[transition-state theory on rev-vdW-DF2//r²SCAN+rVV10] methylated amorphous SiO2 (a model of SiOCH), with 2.8 Si-CH3 and 1.4 OH per nm², reaction [C4H12NSi]* + Ru(C6H6)(chd) → [C4H12NSi]Ru(C6H6)* + chd (Ru(C6H6)(chd) = (benzene)(1,3-cyclohexadiene)ruthenium) at a full inhibitor layer of bis(dimethylamino)dimethylsilane (bound by SiMe2(NMe2)2 + H* → SiC4H12N* + C2H7N; 0.7 per nm²), 1.45 nm² cell, gas at 10 Pa (remark: not checked against measurements; from a constrained structure, not a true saddle; one patch of a glass that a learned potential made; the products lie above the transition state; the slab may have a lower form; with estimated vibrations): lg(k/s⁻¹) for the reaction starting from the adsorbed state, 250 °C = -11.0